First-principles data

Compound	Space group	Functional	Remark	Mixing energy relative to Ba₄AsSe₂I and Sr₄AsSe₂I in the P2/m structure [meV/atom]
BaSr₃AsSe₂I	No. 6	WC	doubtful: it includes the strain energy of another functional's geometry	8.586